Simulation summary

compound; space group; case; theory; remark; result
MoN; #62; V_N–F complex, F with 6 Mo and 2 N neighbors; DFT-r2SCAN; -; "F Bader charge -0.82 e; F Bader volume 8.8 Å^3"
Ni(CH₂CHCH₂)₂* + H* → Ni(CH₂CHCH₂)* + CH₃CHCH₂* over the Ni-terminated δ-Ni₂Si (100) surface (cell axes b < a < c); -; -; harmonic transition-state theory on rev-vdW-DF2; "this method missed its lab check on barriers; the barrier may be far too high, as the path may not begin at the reactant's lowest pose"; "log10 of the forward rate coefficient in s⁻¹ per surface site at 200 °C, for unit coverages of the reactants 4.2; log10 of the forward rate coefficient in s⁻¹ per surface site at 300 °C, for unit coverages of the reactants 5.7; log10 of the forward rate coefficient in s⁻¹ per surface site at 400 °C, for unit coverages of the reactants 6.8"